First-principles data

GaInZnO4 (#160), Sb at the Zn position (SbZn), ordered model, charge +3, no free-carrier scattering, averaged over directions by PBEsol (partly with r²SCAN force constants) + T-matrix and Boltzmann transport (remark: the same calculation in r2SCAN missed its lab check on dopants that give free carriers; the defect's scattering is probably a little low; the real, disordered material conducts heat much less well) → lattice thermal conductivity κ_L (300 K, 1e17 defects/cm³) 23.2 W/mK, lattice thermal conductivity at room temperature for a defect concentration of 1 × 10¹⁸ cm⁻³ 23.1 W/mK, lattice thermal conductivity at room temperature for a defect concentration of 1 × 10¹⁹ cm⁻³ 22.2 W/mK, κ_ph (T = 300 K, N_def = 1 × 10²⁰ cm⁻³) 17.4 W/mK, lattice thermal conductivity at room temperature for a defect concentration of 1 × 10²¹ cm⁻³ 9.33 W/mK
ZnEt2 adsorbed on amorphous Al2O3 with 7.2 OH per nm², coverage 0.45 per nm², reacted: split into ZnC2H5 (on O) and C2H5 (on Al), 1 Zn-C bond opened by HSE06-D3//r²SCAN+rVV10 (remark: not checked against measurements; one small patch, and a learned potential made the glass; the surface is metastable, as it has a lower form; other products may be lower) → adsorption energy of the reacted state relative to the gas-phase molecule (negative if exothermic) -1.44 eV
Al (Fm-3m), Mo on Al's site at the intrinsic stacking fault on (111), relative to its site in the bulk by PBEsol on rescaled r²SCAN geometries (VASP) (remark: not checked against measurements; the reference site may not be converged) → relative energy of the site with local hexagonal stacking at a distance of 1.2 Å from the middle of the fault 0.026 eV, E_seg (cubic stacking, 3.5 Å from the fault midplane) 0.103 eV, E_seg (cubic stacking, 5.8 Å from the fault midplane) -0.070 eV
the gas-phase abstraction GeCl2 + CH3 → GeCl + CH3Cl by r²SCAN-D4 on a saddle from the learned potential OrbMol-v2 (remark: not checked against measurements; DFT didn't confirm this saddle) → relative electronic energy of the doublet TS (separated reactants = 0) 63.1 kJ mol⁻¹
monoclinic ZrO2, pair made of C at the O position and C at the O position (CO–CO), charge 0, at a 4-fold site of O and a 3-fold site of O, C1 symmetry by HSE06 at r²SCAN's lattice → C-C bond distance at the defect site 1.368 Å
[Ag(C3H4N2)(H2O)3]⁺ dissolved in water, roughly tetrahedral, singlet, ligand bound by 1 ring N, protonated at ring N; ligand, in any protonation state: pyrazole by B3LYP-D4/C-PCM with no outer waters → O–H bond length of the H with the most positive partial charge 0.970 Å, ZPE 374.1 kJ mol⁻¹, CN of Ag 4
alpha′-Ag3In (Pm-3m), r2SCAN structure by r²SCAN → average Fermi velocity 13.7 ×10⁵ m/s
O vacancy holding two H in amorphous In-Ga oxide (In:Ga = 3:1), mean over sites by HISS (remark: a learned potential made the glass; not checked against measurements; in r2SCAN it would probably ionise first at some sites) → lowest saddle-point energy relative to the initial site for one H hop between metals, q = 0 0.88 eV
amorphous indium gallium oxide with an atomic In:Ga ratio of 1:5, O atom (neighbours Ga at 1.87 Å (which has 4 O), Ga at 2.00 Å (4 O), In at 2.32 Å (6 O), In at 2.39 Å (5 O); 2.94 Å from the defect) at an O vacancy (charge +1; the missing O was bonded to 1 In and 2 Ga; nearest metals In at 2.0 Å, Ga at 2.0 Å, Ga at 3.1 Å, Ga at 3.1 Å and Ga at 3.5 Å) by LAK on r²SCAN geometries (remark: not checked against measurements; a learned potential made the glass; this form is never the stable one in HSE06) → contact hyperfine parameter for O-17 -93.0 MHz, ¹⁷O hyperfine principal value (smallest in magnitude) -83.0 MHz, principal ¹⁷O hyperfine coupling constant of intermediate magnitude -83.0 MHz, largest-magnitude principal value of the ¹⁷O hyperfine tensor -114 MHz
the reaction CH3CH(CH3)O* + NH3* → CH3CH(CH3)OH* + NH2* on N/Ti-terminated TiN(100) by RPBE//rev-vdW-DF2 (remark: not checked against measurements) → ΔE_rxn (species adsorbed separately) 0.93 eV
interstitial H in amorphous In-Ga-Zn oxide (In:Ga:Zn = 3:1:1), charge -1, as a hydroxyl whose O is bonded to Ga at 1.93 Å, Zn at 2.08 Å, In at 2.22 Å, with the next O 1.59 Å from H by r²SCAN (remark: a learned potential made the glass; this method's wavenumbers just missed their lab check) → harmonic wavenumber of the O–H stretching mode 2760 cm⁻¹, oxygen–hydrogen bond length 1.015 Å, QTAIM charge of H 0.63 e
gas-phase dissociative ionization e⁻ + Ni(MeCp)F → NiF⁺ + MeCp + 2 e⁻ by PBE0-D3(BJ)//ωB97X-D3(BJ) (remark: not checked against measurements) → reaction threshold energy from thermochemistry at 0 K 12.74 eV
bare Mo(110), reaction MoO2Cl2 → MoO2Cl* + Cl* at a full inhibitor layer of ethanethiol (bound by EtSH → C2H5S* + ½ H2; 5.9 per nm²), 1.54 nm² cell by r²SCAN+rVV10 (remark: not checked against measurements; the top may be a constrained point on the way into the layer) → transition-state energy relative to the separated reactants -0.28 eV
Ru(0001) slab with an ordered (2×2) overlayer of O adatoms in threefold hcp positions (¼ monolayer), Ti atom (bonded to 4 I, and to O and 2 Ru of the surface) of intact adsorbed TiI4, coverage 0.99 per nm² by PBEsol ΔSCF on r²SCAN+rVV10 geometries (remark: its lab check passed, but had no case like this; partly dissociated, with a bond stretched by over 18%; its calibration, in a metal, may not carry over; at best metastable, as a reacted form is lower; a bond of the surface opens; less sure for a transition metal in a compound) → titanium 2p3/2 electron binding energy below the Fermi level after calibration against a single experimental peak 454.82 eV
clean Si0.25Ge0.75(001)-2×1, band of the Si-H stretch of SiH bonded to two Ge and Si (one mode per cell) at the reacting site after the step GeH4(g) → GeH3* + H* (at the two atoms of one dimer (bare Si and bare Si)), 2.5 nm² cell by r²SCAN+rVV10 (remark: the product may have lower forms) → ⟨d⟩ of the stretching bonds 1.493 Å, bond-parallel Cartesian force constant k_∥ between the two bonded atoms 16.1 eV/Å²
Mn at the Σ17 (410)[001] symmetric tilt grain boundary in fcc Cu, substituting for Cu, 1.26 solute atoms per nm² by r²SCAN + Landauer transport (remark: this method missed its lab check on pure metals' clean boundaries; the functionals differ widely on the added resistance; what a magnetic solute adds depends strongly on the functional; may not be converged) → specific resistance of the spin-up channel 0.257 fΩ m², RA_↓ 0.325 fΩ m²
reactant complex of the gas-phase reaction CoCp(CO)2 + Si(OH)4 → Co(OSi(OH)3)(CO)2 + CpH, singlet; second reactant: a molecular model of a silanol, in a model with no Si-H; surface modeled: silica by ωB97M-V//ωB97X-D3(BJ) (remark: not checked against measurements) → enthalpy relative to the separated reactants at 298 K -28.4 kJ mol⁻¹
pristine Si(001)(2×1), band of the symmetric Si-Cl stretch of Cl bonded to Si (mixed with the Si-Si stretch of SiH bonded to two Cl and Si; one mode per cell) at the reacting site after the step SiH2Cl2(g) → SiHCl2* + H* (at the two atoms of one dimer (bare Si and bare Si)), 2.4 nm² cell by rev-vdW-DF2 (remark: the product may have lower forms) → ⟨d⟩ of the stretching bonds 2.071 Å
amorphous oxide with a metal composition of In:Ga:Zn = 1:1:4, In atom (neighbours O at 2.11, 2.16, 2.19, 2.30, 2.31 and 2.33 Å; nearest metal Zn at 3.01 Å; 4.56 Å from the defect) at an O vacancy (charge +1; the missing O was bonded to 1 Ga and 2 Zn; nearest metals Zn at 1.8 Å, Ga at 1.9 Å, Zn at 2.3 Å, Zn at 3.5 Å and Zn at 3.6 Å) by LAK on r²SCAN geometries (remark: a learned potential made the glass; this form is never the stable one in HSE06) → local s spin magnetization inside the PAW sphere 0.001 electrons, spin-up minus spin-down p occupancy of the atom's PAW sphere 0.002 electrons, d spin density integrated over the atom's PAW sphere 0.001 electrons
gas-phase reaction [LaEt3]2 → 2 LaEt3 by a collision-limit estimate on ωB97M-V//PBE0-D3(BJ) (remark: not checked against measurements) → log10 of the upper-bound first-order rate constant (s⁻¹) in the high-pressure limit at 200 °C -3.1, log10 of the upper-bound first-order rate constant (s⁻¹) in the high-pressure limit at 300 °C 0.7, log10 of the upper-bound first-order rate constant (s⁻¹) in the high-pressure limit at 400 °C 3.4
the Σ59 (7-13)[11-2] symmetric tilt grain boundary in rock-salt MgO by GGA-PBEsol (remark: not checked against measurements) → grain boundary energy 2.162 J/m2
C2H6 adsorbed on the (131) surface of C54-phase TiSi2 with mixed Si/Ti termination (lattice parameters a < b < c) by r²SCAN+rVV10//rev-vdW-DF2 (remark: the same calculation in rev-vdW-DF2 missed its lab check on binding energies) → harmonic-oscillator adsorption free energy at 10 Pa, 200 °C 0.41 eV, harmonic-oscillator adsorption free energy at 10 Pa, 300 °C 0.62 eV, harmonic-oscillator adsorption free energy at 10 Pa, 400 °C 0.83 eV
Ca/Hf co-doped rocksalt GaN with 8.33% Ca and 8.33% Hf on the cation sites, stress-free, one quasi-random Ga40Ca4Hf4N48 cell by LDA (remark: the same calculation in r2SCAN+rVV10 missed its lab check) → relative energy with respect to the wurtzite phase 571.5 meV per formula unit
reaction Ta((CH3)3CN)(N(CH3)2)(NH3)* → Ta((CH3)3CN)(N(CH3)2)* + NH3* on N-terminated ε-TaN(10-11) by harmonic transition-state theory on optB88-vdW//rev-vdW-DF2 (remark: the same calculation in rev-vdW-DF2 missed its lab check on barriers) → log₁₀ of the forward rate constant k_f (s⁻¹) at 200 °C 6.1, log₁₀ of the forward rate constant k_f (s⁻¹) at 300 °C 7.6, log₁₀ of the forward rate constant k_f (s⁻¹) at 400 °C 8.6, log10 of the site-normalized backward rate constant in s⁻¹ at unit coverages, 300 °C 2.9